| compound | symmetry | system | theory | remark | result |
|---|---|---|---|---|---|
| an adlayer of atomic O on Al-terminated NiAl(100) | - | 1.0 nm² cell | RPBE//rev-vdW-DF2 | not checked against measurements; the surface itself rearranges; may be far too high, as forms that rebuild the surface were set aside | average formation energy per adsorbate at a coverage of 8.0 nm⁻², relative to gas-phase O2 -4.14 eV |
| RhSi | Pnma | Pt diffusing interstitially, axes b < a < c | PBEsol on r²SCAN geometries | not checked against measurements | migration energy along [010] 0.86 eV; Em (3D) 2.25 eV; highest saddle-point energy along the Pt diffusion path relative to bulk Pt 3.66 eV; energy cost of the true interstitial over the most stable form, where it replaces a host atom on its site 0.33 eV; diffusion barrier between interstitial sites, excluding paths that rest on a host atom's site 1.50 eV |
| gas-phase reaction YCl3(thf) → YCl3 + THF | - | thf: tetrahydrofuran | a collision-limit estimate on ωB97M(2)//PBE0-D3(BJ) | not checked against measurements | log10(k∞,max/s⁻¹) at 200 °C 0.8 |
| surface step SiH4* + Br* ⟶ SiH3* + HBr* on Mo5Si3(110) terminated by Si | - | - | harmonic transition-state theory on RPBE//rev-vdW-DF2 | - | 200 °C forward rate constant per site at unit coverages, log10(k/s⁻¹) -3.2; 300 °C forward rate constant per site at unit coverages, log10(k/s⁻¹) -0.2; 400 °C forward rate constant per site at unit coverages, log10(k/s⁻¹) 1.8; log10 of the site-normalized backward rate constant in s⁻¹ at unit coverages, 300 °C 8.0 |
| a-InGaO (In:Ga = 1:2) | - | In atom (bonded to 5 O; 3.96 Å from the defect) at an O vacancy holding one H (charge -1; as H on metal; the missing O was bonded to 2 In and 1 Ga; nearest metals Ga at 1.6 Å, In at 2.4 Å, In at 2.5 Å, Ga at 3.2 Å and Ga at 3.4 Å) | r2SCAN | such values missed their lab check, which had only other elements; a learned potential made the glass; metals trap two of the electrons, and in HSE06 such forms are almost never as stable as charge +1; includes a lasting rearrangement of the glass | indium-115 quadrupolar coupling C_Q 216 MHz; EFG tensor asymmetry 0.70 |
| TaSi2 | P6222 | Zr diffusion by exchange with a vacancy, on Ta's site, paired with a vacancy of Ta | r2SCAN | not checked against measurements | solute–vacancy binding enthalpy at 0 K (positive when the pair is bound) 0.12 eV |
| unpassivated (110) face of rutile-structured GeO2 | - | ordered monolayer of the sulfonic acid C6H6O3S (R-SO3H → RSO3* + H*, R = phenyl, H* on a surface anion), 3.74 molecules per nm², 2 per cell | r²SCAN+rVV10 on rev-vdW-DF2 geometries | this kind of calculation missed its lab check; sensitive to the slab's thickness; such changes were mostly too negative | surface-dipole contribution to the work function change on coating (vacuum-level step, no band bending) -2.49 eV |
| pristine (0001) facet of α-phase Al2O3 | - | N atom (bonded to 2 C and Ta) of intact adsorbed Ta(NtBu)(NEt2)3, coverage 0.73 per nm² | PBEsol ΔSCF on r²SCAN+rVV10 geometries | its lab check passed, but had no case like this; partly dissociated, with a bond stretched by over 18% | N 1s binding energy (referenced to the vacuum level of the adsorbate-free surface, calibrated to one measured line) 403.43 eV |
| low-cristobalite SiO2(101) (single-silanol coverage: 4.9 nm⁻²) | - | band of the rock of CH3 bonded to N (the highest in wavenumber of 3 such; 3 modes per cell) at the reacting site after the step O-H* + Mo(NMe2)4 → O-Mo(NMe2)3* + HNMe2, 1.6 nm² cell | PBEsol | such values missed their lab check in r2SCAN+rVV10; the product may have lower forms | intensity-weighted average harmonic wavenumber 1206 cm-1 |
| cubic Y2O3 | Ia-3 | Ge on Y's site next to N on O's site, charge 0, on the Y site with 6 O at 2.25 to 2.33 Å | r2SCAN | such values missed their lab check | O 1s binding energy shift relative to defect-free bulk in the initial-state approximation (single atom 2.3 Å from the defect centre) 0.74 eV; O 1s binding energy shift relative to defect-free bulk in the initial-state approximation (single atom 2.4 Å from the defect centre) 0.77 eV; O 1s binding energy shift relative to defect-free bulk in the initial-state approximation (single atom 2.5 Å from the defect centre) 0.75 eV; average change in oxygen 1s binding energy from its perfect-crystal value for 2 atoms 2.8 Å from the defect center (initial-state approximation) -0.53 eV; average change in oxygen 1s binding energy from its perfect-crystal value for 2 atoms 3.6 Å from the defect center (initial-state approximation) -0.03 eV; O 1s binding energy shift relative to defect-free bulk in the initial-state approximation (single atom 3.7 Å from the defect centre) -0.04 eV |
| dissociation of adsorbed SiCl2CH3 to adsorbed CH3 and SiCl2 on Sc/Si-terminated ScSi(010) (c < a < b setting) | - | - | optB88-vdW//rev-vdW-DF2 | the same calculation in rev-vdW-DF2 missed its lab check; only an estimate, as no saddle converged | forward activation barrier from the adsorbed reactant 0.59 eV |
| Ru | P63/mmc | randomly placed S atoms on Ru sites, 3.1 per 100 lattice sites, atoms at rest, averaged over directions | LDA + Kubo-Greenwood on PBEsol geometries | - | ρ_res 27.0 μΩ-cm; ρ_res/c (c = defect concentration) 8.6 μΩ cm per % of sites |
| a-GaZnO (Ga:Zn = 5:1) | - | O atom (bonded to 2 Ga and 1 Zn; 3.63 Å from the defect) at an O vacancy holding one H (charge +1; as H on metal; the missing O was bonded to 2 Ga and 1 Zn; nearest metals Ga at 1.7 Å, Zn at 2.0 Å, Ga at 2.5 Å, Ga at 2.8 Å and Ga at 3.2 Å) | LAK on r²SCAN geometries | such values missed their lab check; a learned potential made the glass | ¹⁷O C_Q -4.10 MHz |
| the gas-phase addition CrO2Cl2 + NH3 → Cr(NH2O)(OH)Cl2 | - | - | r²SCAN-D4//ωB97X-D3(BJ) | not checked against measurements | enthalpy change from reactants to products at 298 K 0.1 kJ mol⁻¹ |
| the aqueous equilibrium [MoO3(OH)]⁻ + C6H6O3 ⇌ [MoO3(C6H5O3)(H2O)]⁻ | - | ligand, in any protonation state: maltolate | LC-ωPBE-D3(BJ)/SMD//B3LYP-D4 with no outer waters | not checked against measurements, and ωB97M-V/SMD's mean absolute error on binding constants is 9.3 log units | logarithm of the equilibrium constant (log_10 K) at 25 °C -2.2 |
| a-InGaO (In:Ga = 1:1) | - | O atom (bonded to 1 In and 3 Ga; 3.34 Å from the defect) at interstitial H (charge +1; as a hydroxyl; nearest metals Ga at 2.4 Å, Ga at 2.5 Å, In at 2.6 Å, In at 2.6 Å and In at 2.7 Å) | HSE06 on r²SCAN geometries | such values missed their lab check; a learned potential made the glass | ¹⁷O C_Q 1.87 MHz |